First-principles data

CdO$_2$Zn (space group Cm, #8) by HSE → ΔE$_{mix}$ vs. P63mc ZnO and P63mc CdO 9.962 meV per atom
Cd$_5$O$_6$Zn (space group P31m, #157) by HSE → ΔE$_{mix}$ vs. P63mc ZnO and P63mc CdO 7.934 meV per atom